First-principles data

r2SCAN+rVV10 predicts that BaAg2SiTe2Se2 (C2) has a Te 5s-band center vs. VBM (occupied states) of -11.84 eV, a Te 5p electron count per atom (filled states) of 4.7, a Te 5p-band center vs. VBM (occupied states) of -3.32 eV, a Se 4p electron count per atom (filled states) of 4.8 and a Se 4p-band center vs. VBM (occupied states) of -3.81 eV.
r2SCAN+rVV10 gives Tl2AgICl4 (P2/m) an I 5p-band center vs. VBM (occupied states) of -1.99 eV, a Cl 3p electron count per atom (filled states) of 5.4 and a Cl 3p-band center vs. VBM (occupied states) of -2.32 eV.
r2SCAN+rVV10 gives TlIrCl6 (R-3m) a Cl 3p-band center vs. VBM (occupied states) of -2.98 eV.
r2SCAN+rVV10 predicts that Rb2Li2US4 (C2/m) has a S 3p-band center vs. VBM (occupied states) of -2.57 eV.
r2SCAN+rVV10 gives Cs3Sn2I5Cl2 (I4/mmm) an I 5p-band center vs. VBM (occupied states) of -2.89 eV, a Cl 3p electron count per atom (filled states) of 5.6 and a Cl 3p-band center vs. VBM (occupied states) of -3.56 eV.
r2SCAN meta-GGA predicts that BiCuPdSe3 (P212121) has a Pd 4d-band center vs. VBM (occupied states) of -2.96 eV, a Se 4p electron count per atom (filled states) of 4.5 and a Se 4p-band center vs. VBM (occupied states) of -3.27 eV.
r2SCAN+rVV10 predicts that Ge3BrCl5 (C2/m) has a Cl 3p-band center vs. VBM (occupied states) of -3.06 eV.
r2SCAN+rVV10 predicts that Rb2ThBr2Cl4 (I4/mmm) has a Br 4p-band center vs. VBM (occupied states) of -0.83 eV, a Cl 3p electron count per atom (filled states) of 5.5 and a Cl 3p-band center vs. VBM (occupied states) of -1.37 eV.
r2SCAN+rVV10 predicts that CaLaAgSe3 (Cmcm) has a Se 4p-band center vs. VBM (occupied states) of -2.09 eV.
r2SCAN meta-GGA predicts that LiNiPaSe3 (P21/m) has a Se 4p-band center vs. VBM (occupied states) of -3.36 eV.
r2SCAN+U gives Cs2UI4Cl2 (C2/m) an I 5p-band center vs. VBM (occupied states) of -1.30 eV, a Cl 3p electron count per atom (filled states) of 5.4 and a Cl 3p-band center vs. VBM (occupied states) of -2.74 eV.
r2SCAN+rVV10 gives Cs2RbLaCl6 (C2/m) a La 4f-band center vs. VBM (occupied states) of -0.39 eV, a Cl 3p electron count per atom (filled states) of 5.6 and a Cl 3p-band center vs. VBM (occupied states) of -0.63 eV.
r2SCAN+rVV10 predicts that BaYCuTeS2 (Cmcm) has a Te 5s-band center vs. VBM (occupied states) of -11.17 eV, a Te 5p electron count per atom (filled states) of 4.9, a Te 5p-band center vs. VBM (occupied states) of -2.75 eV, a S 3p electron count per atom (filled states) of 5.0 and a S 3p-band center vs. VBM (occupied states) of -3.19 eV.
r2SCAN meta-GGA predicts that Cr2GeVS6 (R3) has a V 3d-band center vs. VBM (occupied states) of -1.45 eV, a S 3p electron count per atom (filled states) of 4.6 and a S 3p-band center vs. VBM (occupied states) of -3.62 eV.
r2SCAN+rVV10 predicts that TlBiSnTe3 (P21/m) has a Te 5p-band center vs. VBM (occupied states) of -2.52 eV.
r2SCAN+U+rVV10 gives CsScVI6 (P312) an I 5p-band center vs. VBM (occupied states) of -2.11 eV.